Simulation summary

DFT-r2SCAN gives trigonal Ba6RhAgAu (P-31c, no. 163) a calculated E_g (with SOC) of 0.00 eV. DFT-HSE06 predicts that Pt5InBi (P4/mmm) has a calculated E_g (with SOC) of 0.00 eV.